At the r²SCAN level, Ni6PdAl intermetallic in P4/mmm shows a Vzz at the Pd nucleus of -1.87 ×10²¹ V/m², an EFG asymmetry (Pd) of 0.00, a Pd quadrupolar coupling constant CQ (absolute value) of 29.8 MHz, a highest pure quadrupole resonance frequency of palladium of 8.95 MHz, a Vzz at the Al nucleus of -0.33 ×10²¹ V/m² and an EFG asymmetry (Al) of 0.00.
According to r²SCAN, Pt4GeSi3 in Pm has a Vzz at the Ge nucleus of -7.05 ×10²¹ V/m², an EFG asymmetry (Ge) of 0.86, a Ge quadrupolar coupling constant CQ (absolute value) of 33.4 MHz and a highest pure quadrupole resonance frequency of germanium of 5.22 MHz.
According to r²SCAN, the strontium copper gold arsenide Sr2CuAu3As4 in P-4m2 has a Vzz at the Sr nucleus of 1.26 ×10²¹ V/m², an EFG asymmetry (Sr) of 0.02, a Sr quadrupolar coupling constant CQ (absolute value) of 9.29 MHz, a highest pure quadrupole resonance frequency of strontium of 1.55 MHz, a Vzz at the Cu nucleus of 0.07 ×10²¹ V/m² and an EFG asymmetry (Cu) of 0.00.
According to r²SCAN, NaGd(SO4)2·H2O in P3221 has a Vzz at the Na nucleus of -0.95 ×10²¹ V/m², an EFG asymmetry (Na) of 0.58, a Na quadrupolar coupling constant CQ (absolute value) of 2.39 MHz, a highest pure quadrupole resonance frequency of sodium of 1.26 MHz, a Vzz at the Gd nucleus of 5.20 ×10²¹ V/m² and an EFG asymmetry (Gd) of 0.77.